{"formula": "O_i near the a-ZrO2/a-Al2O3 interface", "case": "1.5 Å into the amorphous Al2O3 from interface 1, bonded to 1 Al + 3 Zr at charge +2, bonded to 3 Al + 1 Zr at charge -2", "xc": "HISS", "remark": "one site in one model; includes a wider rearrangement of the stack; not converged with the cell's size; the same calculation in HSE06 missed its lab check", "0/-2 trap level above the valence band edge of amorphous ZrO2 [eV]": 2.09}